DFT results

r2SCAN meta-GGA predicts that a N–P defect pair (N_i–P_N) in wurtzite gallium nitride (net charge -1 e) (remark: such values missed their lab check) has an initial-state N 1s binding-energy shift from the perfect crystal (one atom 0.8 Å from the defect's centre) of -1.80 eV, an initial-state N 1s binding-energy shift from the perfect crystal (one atom 3.0 Å from the defect's centre) of -0.93 eV, an initial-state N 1s binding-energy shift from the perfect crystal (mean over 2 atoms 3.1 Å from the defect's centre) of -0.39 eV, an initial-state N 1s binding-energy shift from the perfect crystal (one atom 3.2 Å from the defect's centre, the 3rd highest in value of 3 sorts there) of -0.98 eV, an initial-state N 1s binding-energy shift from the perfect crystal (one atom 3.2 Å from the defect's centre, the 2nd highest in value of 3 sorts there) of -0.49 eV and an initial-state N 1s binding-energy shift from the perfect crystal (one atom 3.2 Å from the defect's centre, the highest in value of 3 sorts there) of -0.43 eV. r2SCAN meta-GGA predicts that an O–C defect pair (ON–CSi) in beta-silicon nitride (defect charge -1, N site with CN = 3, host d(N–Si) = 1.73–1.74 Å) (remark: such values missed their lab check) has an initial-state N 1s binding-energy shift from the perfect crystal (one atom 1.9 Å from the defect's centre, the 3rd highest in value of 3 sorts there) of -0.68 eV, an initial-state N 1s binding-energy shift from the perfect crystal (one atom 1.9 Å from the defect's centre, the 2nd highest in value of 3 sorts there) of -0.17 eV, an initial-state N 1s binding-energy shift from the perfect crystal (one atom 1.9 Å from the defect's centre, the highest in value of 3 sorts there) of 0.01 eV, an initial-state N 1s binding-energy shift from the perfect crystal (one atom 3.1 Å from the defect's centre) of -0.33 eV, an initial-state N 1s binding-energy shift from the perfect crystal (one atom 3.5 Å from the defect's centre) of -0.35 eV and an initial-state N 1s binding-energy shift from the perfect crystal (one atom 3.9 Å from the defect's centre) of -0.39 eV. r2SCAN meta-GGA gives C on B's site in BN (F-43m) (charge -1) (remark: such values missed their lab check) an initial-state N 1s binding-energy shift from the perfect crystal (one atom 1.5 Å from the defect's centre, the lower in value of 2 sorts there) of 0.00 eV, an initial-state N 1s binding-energy shift from the perfect crystal (mean over 2 atoms 1.5 Å from the defect's centre, the higher in value of 2 sorts there) of 0.43 eV, an initial-state N 1s binding-energy shift from the perfect crystal (one atom 2.4 Å from the defect's centre) of -2.91 eV, an initial-state N 1s binding-energy shift from the perfect crystal (mean over 2 atoms 2.5 Å from the defect's centre, the lower in value of 2 sorts there) of -0.61 eV, an initial-state N 1s binding-energy shift from the perfect crystal (one atom 2.5 Å from the defect's centre, the higher in value of 2 sorts there) of -0.43 eV and an initial-state N 1s binding-energy shift from the perfect crystal (one atom 3.6 Å from the defect's centre) of -2.30 eV. r2SCAN meta-GGA gives a N-on-O antisite defect (NO) in disilicon dinitride oxide (Cmc21, orthorhombic) (net charge -1 e) (remark: such values missed their lab check) an initial-state N 1s binding-energy shift from the perfect crystal (one atom 0.0 Å from the defect's centre) of -3.06 eV, an initial-state N 1s binding-energy shift from the perfect crystal (mean over 4 atoms 2.8 Å from the defect's centre) of -0.95 eV, an initial-state N 1s binding-energy shift from the perfect crystal (mean over 2 atoms 2.9 Å from the defect's centre) of -0.91 eV, an initial-state O 1s binding-energy shift from the perfect crystal (one atom 3.4 Å from the defect's centre) of -0.65 eV, an initial-state N 1s binding-energy shift from the perfect crystal (mean over 2 atoms 3.5 Å from the defect's centre) of -0.65 eV and an initial-state O 1s binding-energy shift from the perfect crystal (one atom 3.6 Å from the defect's centre) of -0.64 eV. r2SCAN meta-GGA predicts that Al on N's site in wurtzite AlN (P63mc) (charge +2) (remark: such values missed their lab check) has an initial-state N 1s binding-energy shift from the perfect crystal (one atom 2.5 Å from the defect's centre, the lower in value of 2 sorts there) of 2.13 eV, an initial-state N 1s binding-energy shift from the perfect crystal (one atom 2.5 Å from the defect's centre, the higher in value of 2 sorts there) of 2.22 eV, an initial-state N 1s binding-energy shift from the perfect crystal (mean over 2 atoms 3.1 Å from the defect's centre) of 0.77 eV, an initial-state N 1s binding-energy shift from the perfect crystal (one atom 3.2 Å from the defect's centre) of 0.68 eV, an initial-state N 1s binding-energy shift from the perfect crystal (one atom 3.3 Å from the defect's centre) of 1.01 eV and an initial-state N 1s binding-energy shift from the perfect crystal (one atom 3.4 Å from the defect's centre) of 0.98 eV.